crystal; case; functional; remark; result
Zn incorporated at one Ru lattice site in the surface plane of RuAl(110) with mixed Al–Ru termination; -; rev-vdW-DF2; -; "height h of Zn above the top atoms of the bare surface 0.18 Å; off-center displacement of Zn 0.20 Å; distance between Zn and the closest Al atom 2.66 Å; distance between Zn and the closest Ru atom 2.90 Å; Bader charge on Zn -0.31 e; largest shift in a host atom's position 0.11 Å"
Si-terminated C49-TiSi2(021) surface with one Si atom 0.3 Å below it replaced by Zn; axes labelled so that a < c < b; rev-vdW-DF2; the real surface would probably be partly covered by its own adatoms; "height h of Zn above the top atoms of the bare surface -0.29 Å; off-center displacement of Zn 0.30 Å; distance between Zn and the closest Si atom 2.56 Å; distance between Zn and the closest Ti atom 2.70 Å; Bader charge on Zn -0.07 e; largest shift in a host atom's position 0.13 Å"
Zn in place of one Ta atom 0.9 Å below the N-terminated ε-TaN(10-11) surface; -; rev-vdW-DF2; -; "height h of Zn above the top atoms of the bare surface -1.11 Å; off-center displacement of Zn 0.29 Å; distance between Zn and the closest N atom 2.05 Å; distance between Zn and the closest Ta atom 2.68 Å; Bader charge on Zn 0.42 e; largest shift in a host atom's position 1.15 Å"
one Zn atom replacing one Si atom 5.6 Å under the Si-terminated (021) face of ZrSi2; axes c < a < b; rev-vdW-DF2; -; "height h of Zn above the top atoms of the bare surface -5.64 Å; off-center displacement of Zn 0.15 Å; distance between Zn and the closest Si atom 2.43 Å; distance between Zn and the closest Zr atom 2.74 Å; Bader charge on Zn -0.54 e; largest shift in a host atom's position 0.15 Å"